Simulation summary

compound, symmetry, functional, magnetic moment [μ_B/atom]
Mg4Co, No. 72, r²SCAN, 0.3